DFT results

According to DFT (r2SCAN), NiP<sub>2</sub>Sc<sub>6</sub> (space group P-62m, #189) has a calculated band-gap energy of 0.00 eV.
According to r²SCAN+U, BiCeFe<sub>2</sub>O<sub>6</sub> (space group Pc, #7) has a m<sub>e</sub>* of 10.00 m_0.
According to DFT (r2SCAN), C<sub>3</sub>Gd<sub>2</sub>O<sub>9</sub> (space group I2<sub>1</sub>3, #199) has an O 2p electron count per atom (filled states) of 4.7 and an oxygen 2p band centre (filled states only, valence band top at zero) of -2.56 eV.
According to r²SCAN+rVV10, Br<sub>6</sub>CdCsRu (space group C2, #5) has a zz component of the Cd electric-field-gradient tensor in its principal axis system of 2.21 ×10²¹ V/m², a Cd quadrupolar asymmetry parameter η<sub>Q</sub> of 0.47, a zz component of the Ru electric-field-gradient tensor in its principal axis system of 16.6 ×10²¹ V/m², a Ru quadrupolar asymmetry parameter η<sub>Q</sub> of 0.38, a magnitude of e²qQ/h at the Ru site of 184 MHz and a max. NQR freq. (Ru) of 53.8 MHz.
According to DFT (r2SCAN), AlRh<sub>3</sub>Sc<sub>2</sub> (space group P4/mmm, #123) has a width of the hyperbolic region of 0.00 eV and an absorptive part ε<sub>2</sub> of the interband dielectric function averaged from 800 to 2500 nm of 44.
At the r²SCAN+rVV10 level, PaS<sub>8</sub>Tl<sub>3</sub>Y<sub>3</sub> (space group R-3m, #166) shows a net magnetic moment μ of 0.00 Bohr magnetons per atom.
According to DFT (r2SCAN), Gd3Cu3Sb4 (space group I-43d) has a stiffness matrix element C<sub>11</sub> of 153 GPa, a stiffness matrix element C<sub>12</sub> of 44.2 GPa and a stiffness matrix element C<sub>44</sub> of 53.3 GPa.
According to hybrid DFT (HSE06), Cl<sub>6</sub>K<sub>2</sub>NaTl (space group P2<sub>1</sub>/c, #14) has a calculated minimum vertical gap between the valence and conduction bands of 3.70 eV, a calculated E<sub>g</sub>^SOC of 3.63 eV and a calculated E<sub>g</sub>^dir (with SOC) of 3.69 eV.
According to DFT (r2SCAN), As<sub>2</sub>Ni<sub>2</sub>Pr (space group P4/nmm, #129) (remark: metallic, and in good metals electrons carry most of the heat) has a bulk-to-shear modulus ratio of 2.15, a longitudinal wave speed c<sub>L</sub> of 5.05 km s⁻¹, a speed of sound (transverse waves) of 2.70 km s⁻¹, an average speed of sound of 3.02 km s⁻¹, a Debye temperature θ<sub>D</sub> of 351 K and a minimum lattice thermal conductivity κ<sub>min</sub> of 0.89 W/m·K.
According to DFT (r2SCAN), AuGa<sub>2</sub>Y<sub>5</sub> (space group I4/mcm, #140) has a Bader partial charge averaged over Y sites of 1.41 e, a Bader partial charge averaged over Au sites of -2.97 e and a Bader partial charge averaged over Ga sites of -2.04 e.
According to DFT (r2SCAN), MnNi<sub>3</sub>Rh<sub>4</sub> (space group Pmma, #51) has a Ni–Rh nearest-neighbor distance of 2.54 Å and a Mn–Rh nearest-neighbor distance of 2.60 Å.
According to hybrid DFT (HSE06), C<sub>2</sub>H<sub>4</sub>N<sub>4</sub> (space group Cc, #9) has a calculated band-gap energy of 6.77 eV.